Simulation summary

Within r2SCAN+SOC, C₁₂H₁₆O₃S (P2₁) is found to have a SOC-induced valence-band spin splitting of 0.00 meV and a spin splitting of the conduction band of 0.00 meV.
the cobalt gallium aluminum oxide CoGaAlO₄ (P4₁22) was studied in r2SCAN+U shifted to the HSE06 gap, where its refractive index n (λ → ∞) equals 1.87, its high-frequency relative permittivity equals 3.49, its 589 nm refractive index equals 1.90, its Δn (long-wavelength limit) equals 0.014, its birefringence Δn at 589 nm equals 0.016 and its Abbe's number equals 45.
SnAs₄Te₇ (P3̄m1) was studied in r2SCAN+rVV10, where its electron effective mass in the ab plane equals 0.14 m_e and its electron effective mass m_e* along the c direction equals 0.48 m_e.
Within r2SCAN+rVV10, the rubidium actinium tin sulfide RbAcSnS₃ (P2₁/m) is found to have an EFG V_zz (Sn) of -13.9 ×10²¹ V/m² and an asymmetry parameter η of the Sn EFG tensor of 0.07.
Within r2SCAN, Ta2VMn (P4/mmm) is found to have a closest Ta–Mn contact distance of 2.65 angstrom and a closest Ta–V contact distance of 2.74 angstrom.
Within r2SCAN+rVV10, the barium silver plutonium sulfide Ba₃AgPuS₆ (R3̄c) is found to have a mean Bader basin volume V_Bader of Ag of 21.8 Å3, a mean Bader basin volume V_Bader of Ba of 26.6 Å3, a mean Bader basin volume V_Bader of Pu of 17.0 Å3 and a mean Bader basin volume V_Bader of S of 29.6 Å3.
Cs₂Pb(CO₃)₂ (R3̄m) was studied in r2SCAN+SOC, where its bandgap (r2SCAN, SOC included) equals 3.61 eV.
Within r2SCAN, the Y-Cu-Zn compound Y₃Cu₂Zn₇ (R3̄m) is found to have a color coordinate L* of 80, an a* of 3, a color parameter b* of 26 and a chroma in the CIE L*a*b* colour space of 26.
Within r2SCAN+rVV10, Hg₃UTe₂Cl₆ (P2₁/c) is found to have an elastic constant C44 of 9.8 GPa, an elastic constant C55 of 10.6 GPa, an elastic constant C66 of 11.1 GPa, an elastic constant C15 of -1.6 GPa, an elastic constant C25 of -8.9 GPa and an elastic constant C35 of 4.0 GPa.
the Ca-Ag-Sn compound Ca₃Ag₂Sn (P3̄m1) was studied in r2SCAN, where its ε_1 at 633 nm equals -5.4 and its imaginary part of the dielectric constant at a wavelength of 633 nm equals 9.9.
Within r2SCAN, the hafnium zinc germanide Hf₂ZnGe (P2₁/m) is found to have an ε_1 at 633 nm of 5.8 and an imaginary part of the dielectric constant at a wavelength of 633 nm of 14.
La₃B₂N₃ (P2/m) was studied in r2SCAN, where its number of electrons in occupied 5d states per La atom equals 1.5, its band center ε_5d − E_F of occupied La states equals -2.77 eV, its number of electrons in occupied 4f states per La atom equals 0.2, its band center ε_4f − E_F of occupied La states equals -2.28 eV, its number of electrons in occupied 2p states per B atom equals 2.0 and its band center ε_2p − E_F of occupied B states equals -4.00 eV.
C₂₀H₁₁ClN₂O₃ (P1̄) was studied in r2SCAN+rVV10, where its energy separation ΔE to the next valence band equals 0.04 eV.
Ti2NiPdCu2In2 (P-4m2) was studied in r2SCAN, where its ε_2^inter(3 eV) equals 20 and its ε_2^inter(5 eV) equals 9.4.
Within r2SCAN, RbAg5S3 (P-62c) is found to have an electron effective mass in the ab plane of 0.21 m_e and an electron effective mass m_e* along the c direction of 0.17 m_e.
La3Pt8Sn (R3m) was studied in r2SCAN, where its average imaginary part of the interband relative permittivity (800–2500 nm) equals 36.
HgIn3F3 (P21/m) was studied in r2SCAN+rVV10, where its 450 nm reflectance equals 48 %, its 550 nm reflectance equals 39 %, its 633 nm reflectance equals 38 % and its 650 nm reflectance equals 38 %.
NbW3Be8 (P3m1) was studied in r2SCAN, where its average imaginary part of the interband relative permittivity (800–2500 nm) equals 37.
MgIrAsO6 (P-31c) was studied in r2SCAN, where its number of electrons in occupied 2p states per O atom equals 4.9 and its band center ε_2p − E_F of occupied O states equals -4.31 eV.
Within r2SCAN+rVV10, AuSeO4 (P-1) is found to have an energy above hull (E_hull) of 110 meV/atom, a cohesive energy (E_coh) of 3.35 eV per atom, a volumetric mass density of 6.16 g/cm^3 and a formation energy with SOC of -0.362 eV per atom.
the Nb-Ir-Zn compound NbIr₄Zn₃ (P4/mmm) was studied in r2SCAN, where its elastic constant C11 equals 395 GPa, its elastic constant C12 equals 129 GPa, its elastic constant C13 equals 210 GPa, its elastic constant C33 equals 324 GPa, its elastic constant C44 equals 126 GPa and its elastic constant C66 equals 75.9 GPa.
Within r2SCAN+rVV10, the strontium platinum antimonide Sr₂Pt₂Sb (Immm) is found to have a color coordinate L* of 76, an a* of -1, a color parameter b* of 8 and a chroma in the CIE L*a*b* colour space of 8.
Cu₂AlSe₂S (Cc) was studied in r2SCAN, where its density of electronic states at ε_F equals 0.55 per eV per atom.
CeTiGe (I4/mmm) was studied in r2SCAN, where its plasma frequency equals 1.69 eV, its square root of the mean-square Fermi velocity equals 2.46 ×10⁵ m/s, its resistivity–mean free path product (ρλ) equals 47.8 ×10⁻¹⁶ Ω m², its minimum unscreened plasma frequency equals 1.03 eV, its maximum plasma frequency equals 1.94 eV and its electrical resistivity times electron mean free path (ρ·λ) for transport along the best axis equals 36.8 ×10⁻¹⁶ Ω m².
Within r2SCAN+rVV10, CaTe₂F₁₀ (C2/c) is found to have a formation enthalpy of -2.73 eV per atom.
Within r2SCAN, Ti3MnGa2C2 (P3m1) is found to have a plasma frequency of 2.97 eV, a square root of the mean-square Fermi velocity of 2.72 ×10⁵ m/s, a resistivity–mean free path product (ρλ) of 18.7 ×10⁻¹⁶ Ω m², a minimum unscreened plasma frequency of 1.53 eV, a maximum plasma frequency of 3.47 eV and an electrical resistivity times electron mean free path (ρ·λ) for transport along the best axis of 13.6 ×10⁻¹⁶ Ω m².
YRh6In5 (Cmmm) was studied in r2SCAN, where its unscreened intraband plasma energy equals 3.61 eV, its smallest principal value of unscreened ħω_p equals 3.43 eV, its energy of the lowest-lying plasmon equals 12.81 eV, its fraction of incident sunlight absorbed by an opaque specimen equals 48 %, its visible light transmission (VLT) through a 10 nm film equals 26 % and its bandwidth of hyperbolic dispersion equals 0.00 eV.
Within r2SCAN+rVV10, the cesium calcium uranium selenide Cs₃Ca₂USe₆ (C2/m) is found to have an electron effective mass m* of 7.70 m_e.
Within r2SCAN+rVV10, AsOF (Cc) is found to have an elastic constant C44 of 11.2 GPa, an elastic constant C55 of 3.7 GPa, an elastic constant C66 of 3.6 GPa, an elastic constant C15 of 2.1 GPa, an elastic constant C25 of -0.6 GPa and an elastic constant C35 of -4.1 GPa.
the copper platinum sulfide CuPtS₂ (Pmna) was studied in r2SCAN, where its bandwidth of hyperbolic dispersion equals 0.00 eV and its average imaginary part of the interband relative permittivity (800–2500 nm) equals 3.8.
Within r2SCAN+rVV10, RaYCuSe3 (Cmcm) is found to have an energy above hull (E_hull) of 0.0 meV/atom, a cohesive energy (E_coh) of 4.86 eV per atom, a volumetric mass density of 6.46 g/cm^3 and a formation energy with SOC of -1.817 eV per atom.
Within r2SCAN, Cd₂OTe (I4̄2d) is found to have an EFG V_zz (Cd) of -9.36 ×10²¹ V/m², an asymmetry parameter η of the Cd EFG tensor of 0.36, an EFG V_zz (O) of 2.82 ×10²¹ V/m², an asymmetry parameter η of the O EFG tensor of 0.00, an O NQCC (absolute value) of 1.75 MHz and a highest-frequency O NQR line of 0.524 MHz.